Simulation summary

Zr₅MoRh₄ (110) surface [P4/mmm, No. 123], 4.7 Å slab by PET-OMat-S (machine-learned potential) → surface energy 1.45 J/m2
SrThBr₆ [Pmma, No. 51], two-dimensional (2D) nanosheet, 1 monolayer by rVV10 → E_f -2.14 eV/atom
Zr6RuTe2 [P31m], Se substituting for Te, 1 in 6 by r²SCAN → substitution energy E_sub -0.51 eV
shandite-type Ni₃In₂Se₂, N at the Se position, substituted fraction x = 1/8 by r²SCAN → DOS near EF (about ±0.4 eV) 0.448 states/eV per atom
LaRuSbO6 [P312], Bi substituting for Ru, 1 in 6 by PBEsol → net magnetic moment of the simulation cell (spin only) 11 Bohr magnetons, highest spin magnetic moment among all atomic sites 1.374 Bohr magnetons
Cu₂ZrTe₃ [C2/m, No. 12] by r²SCAN (remark: doubtful: the average over energy may be far from the value at the Fermi level itself, and can even change the other way) → DOS near EF (about ±0.4 eV) 0.084 states/eV per atom
SnGeC₅Si [I4̄, No. 82] by HSE06 → crystal density 5.508 g/cm^3, mean nearest-neighbour (NN) spacing 1.770 angstrom, lattice parameter a 4.371 angstrom, cell length c 8.819 angstrom, average bond length from Ge to its 4 closest atoms 1.961 angstrom, average bond length from C to its 4 closest atoms 1.856 angstrom
InGa₄NAs₄ [R3m, No. 160], neutral vacancy on the N sublattice, calculated in a cell of 40 atoms by PBEsol (remark: doubtful) → net magnetic moment of the simulation cell (spin only) 0.222 Bohr magnetons, highest spin magnetic moment among all atomic sites 0.007 Bohr magnetons
La₃CuN₃ [P4/mmm, No. 123], neutral vacancy on the La sublattice (6-fold site), calculated in a cell of 28 atoms by r²SCAN → average nearest-neighbor outward relaxation at the defect site 0.150 angstrom, maximum host-atom displacement 0.158 angstrom
CaIrAl₄Si₂ [P4/mmm, No. 123], In at the Si position, substituted fraction x = 1/8 by r²SCAN → substitution energy E_sub 0.65 eV
ordered KHgAs₀.₅Sb₀.₅ [P3m1, No. 156] by PBEsol (remark: without LO-TO splitting) → highest phonon wavenumber at q = 0 (without LO–TO splitting) 163 1/cm
LaCu₂SnSb [Cmme, No. 67], Zn at the Cu position (5-fold site), substituted fraction x = 1/12 by r²SCAN → DOS near EF (about ±0.4 eV) 0.227 states/eV per atom